Simulation summary

SbNS2Cl6 [Immm] by HSE06+D3 => longest Sb–neighbour distance in the first coordination sphere 2.384 Å
Sc4SbS2 [Cmcm], (001)-plane biaxial strain: -1.5% by r2SCAN => longest Sb–neighbour distance in the first coordination sphere 2.944 Å, strain perpendicular to the (001) plane 1.366 %
AgSbS16F6 [C2/c], 0.5 GPa by r²SCAN+D3(BJ) => longest Sb–neighbour distance in the first coordination sphere 1.904 Å, (V − V_0)/V_0 -3.289 %
Pd2CoNiSb8 [P-1], (001)-plane biaxial strain: +1.5% by r2SCAN => longest Sb–neighbour distance in the first coordination sphere 2.864 Å, strain perpendicular to the (001) plane -1.129 %
La6SbBi5 [C2/m], uniaxial strain ε = +1.5% along [100] by r2SCAN => longest Sb–neighbour distance in the first coordination sphere 3.314 Å, mean transverse normal strain -0.432 %
Pb3Sb2O8 [C2/m], (001)-plane biaxial strain: +1.5% by r²SCAN+rVV10 => longest Sb–neighbour distance in the first coordination sphere 1.945 Å, strain perpendicular to the (001) plane -1.752 %
BaSbO3 [C2/m], uniaxial strain ε = +0.75% along [001] by HSE06 => longest Sb–neighbour distance in the first coordination sphere 2.250 Å, mean transverse normal strain -0.222 %
InGa2P2Sb [Imm2], (010)-plane biaxial strain: +0.5% by r2SCAN => longest Sb–neighbour distance in the first coordination sphere 2.759 Å, strain perpendicular to the (010) plane -0.272 %
Cs4Mg2Cd2Sb3As [Fmm2] by r2SCAN => longest Sb–neighbour distance in the first coordination sphere 2.990 Å
Tl2AgSb [Amm2], 2 GPa by r2SCAN => longest Sb–neighbour distance in the first coordination sphere 3.257 Å, (V − V_0)/V_0 -5.612 %
Y6AsBi3Sb2 [C2], +3% uniaxial strain along [100] by r2SCAN => longest Sb–neighbour distance in the first coordination sphere 3.163 Å, mean transverse normal strain -0.799 %
Ca2ZnNSb [P21/m], (100)-plane biaxial strain: +0.5% by HSE06 => longest Sb–neighbour distance in the first coordination sphere 2.577 Å, strain perpendicular to the (100) plane -0.341 %
In5AlP4Sb2 [Cm], -0.5% uniaxial strain along [010] by r2SCAN => longest Sb–neighbour distance in the first coordination sphere 2.831 Å, mean transverse normal strain 0.129 %
In3PAsSb [Pm], -3.6% uniaxial strain along [100] by r2SCAN => longest Sb–neighbour distance in the first coordination sphere 2.810 Å, mean transverse normal strain 1.043 %
Cu6BiSbSe8 [Amm2], (001)-plane biaxial strain: +2.4% by r2SCAN => longest Sb–neighbour distance in the first coordination sphere 2.707 Å, strain perpendicular to the (001) plane -3.540 %
BaSbAs [P21/m], uniaxial strain ε = +1% along [001] by r2SCAN => longest Sb–neighbour distance in the first coordination sphere 2.906 Å, mean transverse normal strain -0.257 %
RuSb [Pnma], (010)-plane biaxial strain: +0.8% by r2SCAN => longest Sb–neighbour distance in the first coordination sphere 2.732 Å, strain perpendicular to the (010) plane -1.324 %
B8P6SbAs [Amm2] by HSE06 => longest Sb–neighbour distance in the first coordination sphere 2.182 Å
Ga2Al3AsSb4 [Cm], +2% uniaxial strain along [010] by HSE06 => longest Sb–neighbour distance in the first coordination sphere 2.679 Å, mean transverse normal strain -0.479 %
Mg2SbAs3 [Cmc21], at 0.5 GPa by HSE06 => longest Sb–neighbour distance in the first coordination sphere 2.647 Å, (V − V_0)/V_0 -0.973 %
CaAgSb [Pnma], (001)-plane biaxial strain: +1.5% by HSE06 => longest Sb–neighbour distance in the first coordination sphere 3.335 Å, strain perpendicular to the (001) plane -1.263 %
Al5P2AsSb2 [Imm2], 1.5 GPa by HSE06 => longest Sb–neighbour distance in the first coordination sphere 2.597 Å, (V − V_0)/V_0 -1.982 %
Ga4Al4AsPSb6 [Cm], 3 GPa by r2SCAN => longest Sb–neighbour distance in the first coordination sphere 2.636 Å, (V − V_0)/V_0 -4.570 %
Cu3Pd3In2SnSb [Pm], (001)-plane biaxial strain: +1.5% by r2SCAN => longest Sb–neighbour distance in the first coordination sphere 3.001 Å, strain perpendicular to the (001) plane -1.296 %